DFT results

At the DFT (r2SCAN) level, a B–Mg defect pair (B_{Si}–Mg_{Si}) in alpha-quartz silica (charge -1, C1 symmetry, atom: the defect's B, with 3 O as neighbours) shows a single-atom (Einstein) wavenumber (stiffest axis, with all other atoms held) of 1154 cm-1, a single-atom (Einstein) wavenumber (middle axis, with all other atoms held) of 1124 cm-1 and a single-atom (Einstein) wavenumber (softest axis, with all other atoms held) of 592 cm-1.
At the G0W0@r2SCAN + r2SCAN relaxation energies level, Zr at a substitutional site (Zr_{Si}) in silicon (Si) (remark: not converged with the cell's size; less sure for a partly filled d or f shell; not checked against measurements) shows a transition level above valence band (+1/0) of 0.15 eV.
At the RPBE//rev-vdW-DF2 level, cyclo[CCHCH(O)CH2CH2CH]* + O* → cyclo[CCCH2CH2CH(O)CH]* + OH* on W(110) shows an activation barrier from the separately adsorbed reactants of 1.15 eV.
According to ωB97M-V//ωB97X-D3(BJ), the gas-phase dissociation Ru(allyl)Cl(CO)2⁺ → RuCl(CO)2 + allyl⁺ (remark: not checked against measurements) has a dissociation energy at 0 K of 2.11 eV.
At the DFT (r2SCAN) level, an O atom (bonded to 1 Ga and 3 Zn; 2.95 Å from the defect) at an O vacancy (charge 0; the missing O was bonded to 1 In and 3 Zn; nearest metals Zn at 1.5 Å, Zn at 1.7 Å, In at 1.9 Å, Zn at 2.5 Å and Zn at 3.6 Å) in amorphous In-Ga-Zn-O (In:Ga:Zn = 1:1:4) (remark: not checked against measurements; a learned potential made the glass; with the core hole its sign may differ) shows an initial-state O 1s binding-energy shift (relative to its element's mean in the defect-free film) of 0.18 eV and an initial-state O 1s binding-energy shift (relative to the same atom without the defect) of -0.10 eV.
According to DFT (r2SCAN), a Zn atom (neighbours O at 2.02, 2.04, 2.10 and 2.11 Å; H at 1.76 Å; nearest metal Zn at 2.77 Å; 1.76 Å from the defect) at interstitial H (charge -1; as H on metal; nearest metals Zn at 1.8 Å, In at 2.0 Å, Zn at 2.1 Å, Ga at 3.1 Å and Ga at 3.4 Å) in amorphous InGaZnO4 (cooled at 3 K/ps) (remark: such values missed their lab check; a learned potential made the glass; usually not the lowest form at this charge; includes a lasting rearrangement of the glass) has a quadrupole coupling C_Q of ⁶⁷Zn of 20.9 MHz and a field-gradient asymmetry η of 0.21.
At the transition-state theory with Eckart tunneling on r2SCAN-D4//ωB97X-D3(BJ) level, the silylation channel of the gas-phase SiH3N(CH3)2 + SiH2Cl2 reaction leading to SiH3SiHCl2 + HN(CH3)2 (remark: not checked against measurements) shows a log10 of the rate constant in cm³ molecule⁻¹ s⁻¹ (100 °C, high-pressure limit) of -34.0, a log10 of the rate constant in cm³ molecule⁻¹ s⁻¹ (200 °C, high-pressure limit) of -30.0, a log10 of the rate constant in cm³ molecule⁻¹ s⁻¹ (300 °C, high-pressure limit) of -27.3 and a log10 of the rate constant in cm³ molecule⁻¹ s⁻¹ (400 °C, high-pressure limit) of -25.5.
According to B3LYP-D4/C-PCM with no outer waters, the uncharged aqueous species [WO2F(OH)(H2O)2] (singlet with a distorted octahedral ligand arrangement) has a O-H bond length of the most positive H of 0.972 Å, a zero-point energy of 185.5 kJ/mol and a coordination number of W of 6.
At the ωB97M-V//ωB97X-D3(BJ) level, gaseous SiF2(SH) (name: difluoro(sulfanyl)silicon) shows a change in the cation's energy on relaxing from the neutral's geometry of -1.33 eV and a change in the anion's energy on relaxing from the neutral's geometry of -0.82 eV.
At the DFT (PBEsol) level, S migration by the interstitial mechanism in alpha-Al2O3 (R-3c) (path: the lowest for long-range travel, charge +2) (remark: not checked against measurements) shows a migration barrier of 2.20 eV.
At the ωB97M-V//r2SCAN+rVV10 level, tetrakis(dimethylamido)hafnium adsorbed on a full inhibitor layer of bis(dimethylamino)dimethylsilane (bound by SiMe2(NMe2)2 + H* → SiC4H12N* + C2H7N; 2.3 per nm²) on hydroxylated monoclinic ZrO2(-111), with 4.5 bridging OH per nm² (1.33 nm² cell) (remark: not checked against measurements; the reference layer relaxed to a lower form) shows a molecular adsorption energy (negative if bound) of -0.67 eV.
According to HSE06 on r2SCAN+rVV10 geometries, a slab model of the monoclinic HfO2 (-101) surface (P21/c, free-standing, 8 cation layers) (exchange of one O for 2 F on both faces, 1 per face per 35 Å² cell) (remark: this method missed its lab check; the k-mesh can miss a band edge) has an ionisation energy (from the bulk band edge, mean of both faces) of 9.53 eV.
At the DFT (PBEsol) level, NiAs-type CuSn (P6_3/mmc) shows a lattice constant a of 4.1162 Å and a lattice constant c of 4.9834 Å. Experiment gives it a = 4.19, c = 5.086 Å (NiAs type).
According to CCSD(T)//ωB97X-D3(BJ), dissociative electron attachment to gas-phase HOCH2CH2OH yielding CH2OH⁻ + CH2OH (parent molecule: ethylene glycol) (remark: not checked against measurements) has a thermochemical threshold energy at 0 K of 3.80 eV.
At the DFT (PBEsol) level, wurtzite-type GaN with calcium substituted on 4.17% and niobium on 2.08% of the cation sites (fully relaxed, single Ga45Ca2NbN48 SQS) (remark: not checked against measurements) shows a longitudinal sound speed along c at open circuit of 7.61 km/s.
At the hybrid DFT (HSE06) level, substitutional Gd on the W site (Gd_{W}) in tungsten trioxide (WO3) (P2_1/c) (remark: the host's gap is unsure; 4f levels left out) shows a transition level above valence band (-1/-3) of 1.63 eV and a transition level below conduction band (-1/-3) of 1.48 eV.
According to RPBE//rev-vdW-DF2, SiH3CH3_ads on molybdenum (110) (remark: the same calculation in rev-vdW-DF2 missed its lab check; some starts fell apart, so it may be short-lived) has an adsorption energy (negative if bound) of -1.20 eV and a formation energy (against CH4(g), SiH4(g) and H2(g)) of -0.87 eV.
According to RPBE//rev-vdW-DF2, H loss from CH3CCH* to give CH2CCH* and H* on the N-terminated (10-11) facet of epsilon-TaN has an activation barrier from the adsorbed reactant of 0.50 eV and an energy of the transition state relative to the gas-phase reactant of -1.96 eV.
At the DFT (r2SCAN) level, an O atom (neighbours Ga at 1.85 Å (which has 4 O), Zn at 2.00 Å (4 O), In at 2.11 Å (6 O); 2.42 Å from the defect) at interstitial H (charge 0; as H on metal; nearest metals Zn at 1.7 Å, In at 2.2 Å, Zn at 2.6 Å, Ga at 3.0 Å and Ga at 3.2 Å) in amorphous In-Ga-Zn oxide (In:Ga:Zn = 5:1:3) (remark: a learned potential made the glass; the structure isn't a minimum in HSE06; this form is never the stable one in HSE06) shows a net s spin on the atom (in its PAW sphere) of 0.004 electrons and a net p spin on the atom (in its PAW sphere) of 0.108 electrons.
At the DFT (PBEsol) level, tetragonal (P42/nmc) HfO2 co-doped with La on 6.25% and Si on 3.12% of the cation sites, with compensating vacancies on 1.56% of the O sites (fully relaxed, single Hf29La2SiO63 SQS) (remark: the same calculation in r2SCAN+rVV10 missed its lab check; the tetragonal cell is distorted, and is tetragonal only on average; the cell is held, and may deform if free; linear only in small fields; functionals disagree widely) shows a mean static permittivity (at fixed strain) of 66.9, a lowest principal static permittivity (at fixed strain) of 23.6, a middle principal static permittivity (at fixed strain) of 50.3 and a highest principal static permittivity (at fixed strain) of 126.9.
According to a collision-limit estimate on ωB97M(2)//PBE0-D3(BJ), the gas-phase reaction Mo(acac)3 → Mo(acac)2 + acac (acac: acetylacetonato) (remark: not checked against measurements) has a log10 of an upper bound on the high-pressure rate constant in s⁻¹ (200 °C) of -23.5, a log10 of an upper bound on the high-pressure rate constant in s⁻¹ (300 °C) of -15.7 and a log10 of an upper bound on the high-pressure rate constant in s⁻¹ (400 °C) of -10.1.
According to DFT (r2SCAN), a Ga atom (neighbours O at 1.82, 1.85, 1.87 and 1.87 Å; nearest metal Ga at 2.79 Å; 4.12 Å from the defect) at an O vacancy (charge +1; the missing O was bonded to 3 Ga; nearest metals Ga at 1.6 Å, Ga at 2.3 Å, Ga at 2.5 Å, Ga at 2.9 Å and Ga at 3.3 Å) in amorphous Ga-Zn oxide (Ga:Zn = 5:1) (remark: a learned potential made the glass; it may ionize in a larger cell; this form is never the stable one in HSE06) has a net s spin on the atom (in its PAW sphere) of 0.007 electrons, a net p spin on the atom (in its PAW sphere) of 0.004 electrons and a net d spin on the atom (in its PAW sphere) of 0.001 electrons.
According to transition-state theory on optB88-vdW//r2SCAN+rVV10, the reaction hexyne → C6H9* + H* (by C-H scission; hexyne = 3-hexyne) on bare Co(0001) slab (0.84 nm² slab cell, gas phase at 10 Pa) (remark: r2SCAN+rVV10 missed its lab check on sticking probabilities) has a Arrhenius activation energy of the reaction from the adsorbed state (250 °C) of 0.49 eV, a log10 of the rate constant of the reaction from the adsorbed state in s⁻¹ (250 °C) of 8.7, a log10 of the reverse rate constant in s⁻¹ (250 °C) of 9.1 and a log10 of the reaction probability per collision (250 °C) of 0.0.
At the r2SCAN+rVV10 level, a slab model of the tetragonal HfO2 (101) surface (P42/nmc, free-standing, 6 cation layers) (indexed on a 3.6 × 3.6 × 5.2 Å cell, bare, doped with 1 Zr for Hf per 45 Å² cell, dopants in the middle layers) (remark: not checked against measurements; the doped film is only metastable) shows a solution energy (taking up monoclinic ZrO2 and giving off monoclinic HfO2) of -0.058 eV per Zr and a magnitude of the change on doping in the vacuum-level step of 0.00 eV.
According to DD-r2SCAN, substitutional Au on the Si site (Au_{Si}) in β-silicon nitride (P6_3/m) (total spin moment of 0 μB in the -1 charge state and 1 μB in the -2 charge state, with a metastable structure in the -2 charge state) (remark: the spin is unsure) has a transition level above valence band (-1/-2) of 2.75 eV and a transition level below conduction band (-1/-2) of 4.21 eV.
At the ωB97M-V/C-PCM//B3LYP-D4 level, Al–O bond scission in Al(OH)2(H2O)-OAl(OH)2(H2O), a molecular model of Al2O3, via acidic hydrolysis with H3O⁺ in water (hydrolysis reaction, 3 additional explicit waters, etchant concentration 1 mol/L) (remark: this method missed its lab check; includes the metal's uptake of water; the metal may hold too few waters; forms with a further bridge, which can be much lower, were left out) shows a Gibbs energy of the reactant complex relative to the separated reactants (25 °C) of -64.6 kJ/mol, a Gibbs energy of the transition state relative to the separated reactants (Al-O breaks, 25 °C) of 5.6 kJ/mol and a Gibbs energy of the product complex relative to the separated reactants (25 °C) of -1.6 kJ/mol.
At the r2SCAN+rVV10 level, single Nb atom on suspended graphene with one C vacancy and N substituted at all 3 rim sites (remark: not checked against measurements; the saddle is unconfirmed; leaving the opening costs more) shows a barrier to pass through the sheet from where it lands of 2.61 eV.
According to HSE06 on r2SCAN+rVV10 geometries, layered hexagonal (held flat) AlN with B on 16.7% of the cation sites (clamped to the wurtzite phase's (0001) plane at 0% biaxial strain, one quasi-random Al40B8N48 cell) (remark: not checked against measurements) has a highest filled level relative to the wurtzite film's (aligned at the anions) of 1.03 eV and a lowest empty level relative to the wurtzite film's (aligned at the anions) of -0.32 eV.
At the binary-encounter-Bethe (BEB) theory on Hartree-Fock orbitals with an ωB97M-V threshold level, gaseous SnMe3(dmae) (name: (2-dimethylaminoethoxo)trimethyltin) (remark: not checked against measurements) shows an electron-impact ionization rate coefficient (Maxwellian electrons, kT = 2 eV) of 6.1e-16 m³/s, an electron-impact ionization rate coefficient (Maxwellian electrons, kT = 3 eV) of 4.8e-15 m³/s, an electron-impact ionization rate coefficient (Maxwellian electrons, kT = 5 eV) of 3.2e-14 m³/s and an electron-impact ionization rate coefficient (Maxwellian electrons, kT = 10 eV) of 1.7e-13 m³/s.
At the transition-state theory on r2SCAN-D4//PBE0-D3(BJ) level, the gas-phase reaction B(iPr)Cl2 → BHCl2 + propene (remark: not checked against measurements) shows a log10 of the high-pressure rate constant in s⁻¹ (200 °C) of -5.8, a log10 of the high-pressure rate constant in s⁻¹ (300 °C) of -2.6 and a log10 of the high-pressure rate constant in s⁻¹ (400 °C) of -0.3.
At the B2GP-PLYP-D3(BJ)//ωB97X-D3(BJ) level, the gas-phase electron-impact dissociative ionization FeOF + e⁻ → F⁺ + FeO + 2e⁻ (remark: not checked against measurements; a ground state's spin is unsure) shows a thermochemical threshold energy at 0 K of 23.01 eV.
According to a collision-limit estimate on CCSD(T)//PBE0-D3(BJ), the gas-phase reaction Fe(dmbd)(CO)3 → Fe(CO)3 + dmbd (dmbd: 2,3-dimethylbutadiene) (remark: not checked against measurements; a large T1 diagnostic) has a log10 of an upper bound on the high-pressure rate constant in s⁻¹ (200 °C) of -14.7, a log10 of an upper bound on the high-pressure rate constant in s⁻¹ (300 °C) of -8.5 and a log10 of an upper bound on the high-pressure rate constant in s⁻¹ (400 °C) of -4.1.